According to HSE06 on r2SCAN geometries, a Ga atom (bonded to 5 O; 2.71 Å from the defect) at an O vacancy holding two H (charge 0; as two H on metals; the missing O was bonded to 2 In and 1 Zn; nearest metals In at 2.0 Å, Zn at 2.3 Å, In at 2.4 Å, Ga at 2.8 Å and Ga at 3.4 Å) in amorphous In-Ga-Zn oxide (In:Ga:Zn = 3:2:1) (remark: such values missed their lab check; a learned potential made the glass) has a gallium-71 quadrupolar coupling C_Q of -26.0 MHz. At the PBE0-D3(BJ) on r2SCAN+rVV10 geometries level, the reaction Zr-O + H2O → Zr-OH + H-O of one molecule with one Zr-O bond in ZrO<sub>2</sub> with an amorphous structure (at one 2.05 Å bond picked as typical, with the attacked Zr bonded to 6 O, and the leaving O to 3 Zr at angles of 99° and 125° to the bond) (remark: barely checked against measurements; a learned potential made the glass; other bonds change too; probably about 0.2 eV too low, to judge by coupled cluster on molecules; the search is unsure in glasses with a metal; the attacked bond doesn't fully break) shows a ΔE‡ (relative to the separated gas molecule and glass) of 1.85 eV. According to binary-encounter-Bethe (BEB) theory on Hartree-Fock orbitals with an ωB97M-V threshold, gaseous SiH2(NEtMe) (name: (ethylmethylamido)dihydridosilicon) (remark: not checked against measurements) has an electron-impact TICS at 8 eV of 0.206 Å², an electron-impact TICS at 10 eV of 0.599 Å², an electron-impact TICS at 12 eV of 1.09 Å², an electron-impact TICS at 15 eV of 2.29 Å², an electron-impact TICS at 20 eV of 5.35 Å² and an electron-impact TICS at 30 eV of 9.96 Å². At the scalar-relativistic MP2 level, the isolated neutral Tc–Hf diatomic system (lowest electronic state found, spin-unrestricted) (remark: less sure, as one determinant describes the pair poorly; unlike r2SCAN's) shows an excess of α over β electrons at an interatomic distance of 2 Å of 3. At the LAK + Boltzmann transport with a constant relaxation time level, Hf1 Ni4 P2 (P4<sub>2</sub>/mnm) (r2SCAN structure) (remark: the same calculation in r2SCAN missed its lab check on Hall coefficients for a constant mean free path) shows an ordinary Hall effect (OHE) coefficient in a weak a-axis magnetic field at 295 K (negative for electrons) of 1.12 ×10⁻¹⁰ m³/C, a low-field ordinary Hall coefficient R<sub>H</sub> at 295 K for B ∥ c of 2.67 ×10⁻¹⁰ m³/C and an orientation-averaged normal Hall coefficient at 295 K (low field, negative for n-type conduction) of 1.64 ×10⁻¹⁰ m³/C. According to CCSD(T)//ωB97X-D3(BJ), the gas-phase dissociative electron attachment e⁻ + C3H6 → CH3CHCH⁻ + H (parent molecule: propene) (remark: not checked against measurements) has a thermochemical threshold at 0 K of 3.97 eV. According to rev-vdW-DF2, the elementary step OBO* + * → BO* + O* on Rh(211) (remark: the barrier may be too low, as DFT didn't follow the whole path) has a B–O distance in the transition state, breaking bond of 2.01 Å, a modulus of the imaginary harmonic frequency of the transition structure on a rigid slab of 329 cm^-1, a q<sub>Bader</sub>(ads) at the TS of -0.87 e and a zero-point energy contribution to the forward activation barrier of -0.05 eV. At the scalar-relativistic r2SCAN level, an isolated pair of neutral S and Ga atoms (lowest electronic state found, head-on collision, by centre-of-mass energy) (remark: not checked against measurements) shows a minimum internuclear distance at a collision energy of 1 eV of 1.577 Å, a minimum internuclear distance at a collision energy of 3 eV of 1.518 Å, a minimum internuclear distance at a collision energy of 10 eV of 1.384 Å, a minimum internuclear distance at a collision energy of 30 eV of 1.188 Å, a minimum internuclear distance at a collision energy of 100 eV of 0.921 Å and a minimum internuclear distance at a collision energy of 300 eV of 0.701 Å. At the HSE06 level, an adatom of Ag on free-standing monolayer h-BN (remark: the conduction band edge is a weakly bound state; such values missed their lab check) shows a (+/0) CTL below the CBM of 4.69 eV. According to r2SCAN+rVV10, polar orthorhombic (Pca21) ZrO<sub>2</sub> with Y on 6.25% of the cation sites and Ta on 6.25% of the cation sites ((001) film at -2% biaxial strain, one quasi-random Zr28Y2Ta2O64 cell, uniform polarization reversal with oxygen crossing the cation planes, through Pbcm) has a volume per cation site at the transition state of 32.81 Å^3 and a calculated band gap (at the transition state) of 4.1 eV. According to scalar-relativistic PBE0, the isolated neutral Mo–Ba diatomic system (lowest electronic state found, head-on collision, by centre-of-mass energy) (remark: not checked against measurements) has a minimum internuclear distance at a collision energy of 1 eV of 2.141 Å, a minimum internuclear distance at a collision energy of 3 eV of 1.948 Å, a minimum internuclear distance at a collision energy of 10 eV of 1.740 Å, a minimum internuclear distance at a collision energy of 30 eV of 1.514 Å, a minimum internuclear distance at a collision energy of 100 eV of 1.237 Å and a minimum internuclear distance at a collision energy of 300 eV of 0.975 Å. At the r2SCAN level, a Co atom occupying a N lattice site (Co<sub>N</sub>) in N1 W1 (Pm-3m) (rich limits set by the pure elements or spontaneous vacancies, ignoring other compounds) (remark: not checked against measurements) shows a solution energy of Co under W-rich conditions, relative to bulk Co of 1.70 eV and a solution energy of Co under N-rich conditions, relative to bulk Co of 2.66 eV. According to r2SCAN+rVV10, polar Pca21 HfO<sub>2</sub> containing 6.25 Al atoms per 100 cation sites and 1.56 compensating vacancies per 100 O sites (dopants successively filling adjacent cation sheets normal to [001]) (stress-free, Hf30Al2O63 cell, uniform polarization reversal with the polar and spacer layers swapping roles) (remark: this method missed its lab check; another path to the same state is lower; real films switch at far lower fields) has a forward-switching intrinsic E<sub>c</sub>, from the steepest gradient of the energy–polarization path of 14.1 MV/cm and an intrinsic E<sub>c</sub> from the steepest slope of the path (backward) of 10.9 MV/cm. According to rev-vdW-DF2, SiFI on tetragonal MoSi<sub>2</sub>(112) with Si termination (remark: this method missed its lab check; some starts fell apart, so it may be short-lived) has a formation energy w.r.t. HF(g) + SiH<sub>4</sub>(g) + HI(g) + H<sub>2</sub>(g) of -2.64 eV. According to RPBE at r2SCAN's lattice, interstitial N in wurtzite GaN (P63mc) (charge -1, Cs symmetry) has a nitrogen–nitrogen bond distance in the defect centre of 1.446 Å. According to RPBE ΔSCF on r2SCAN+rVV10 geometries, a C atom (in C2H6N; bonded to 3 H and N; one of 2 alike) of the adsorbed product of the step Hf(NMe2)4 → Hf(NMe2)3* + NMe2* on pristine tungsten (110) substrate (coverage 0.88 per nm²) (remark: its lab check passed, but had no case like this; the product may have lower forms) has a C 1s BE (vs. E<sub>F</sub>, one-point calibration to experiment) of 285.31 eV.